Compound & Space group & Theory & Bulk modulus [GPa] \\
\hline
W₃Ta₂Hf & Cmm2 & DFT (PBEsol) & 227 \\
FrOsF6 & R-3 & HISS & 6 \\
HfNbCu & P4/nmm & PET-MAD-S 1.6 (machine-learned potential) & 125 \\
RuTaAs & F-43m & DFT (PBEsol) & 209 \\
CSi₅ & P2/m & r2SCAN meta-GGA & 111 \\
CaAg5 & P6/mmm & DFT (PBEsol) & 84 \\
ZnAg₂Pd₂ & I4/mmm & HSE06 hybrid DFT & 117 \\
Ge₃Si₂C & I-4m2 & DFT-LDA & 97 \\
Pt₅Pd₃ & Amm2 & PET-OMAD-S (machine-learned potential) & 243 \\
Cd3ZnTe3S & Pmm2 & Stillinger-Weber (force field) & 52 \\
RhIrLa₂ & Fm-3m & PET-OMat-S (machine-learned potential) & 90 \\
V₂ZrC₂ & Immm & DFT (PBEsol) & 205 \\
Ge₃C & C2/m & DFT-LDA & 110 \\
PtCu₂Ag & I-4m2 & PET-OMat-S (machine-learned potential) & 148 \\
Ga₄Pt₃Ca & P4/mmm & PET-OMAD-S (machine-learned potential) & 107 \\
Al₃AgCu₂O₆ & C2/m & PET-OMAD-S (machine-learned potential) & 172 \\
ZnSr₃O & Pm-3m & HSE06 hybrid DFT & 37 \\
Pt₃Ir₃Nb₂ & Fmmm & MACE-MPA-0 (machine-learned potential) & 321 \\
Nb₂Hf₂C₃N & Pmmm & DFT (PBEsol) & 281 \\
CdLa₂Ba & P4mm & HSE06 hybrid DFT & 20 \\
PdPt2Te6 & R-3 & PET-OMAD-S (machine-learned potential) & 73 \\
Cs3RbPd2Te2Se2 & P1 & PET-OMAD-S+D3(BJ) (machine-learned potential) & 29 \\
Cd₂Ca₃SrO₆ & C2 & MACE-MPA-0+D3(BJ) (machine-learned potential) & 109 \\
TiAgAl3 & P3m1 & PET-MAD-S 1.6 (machine-learned potential) & 98 \\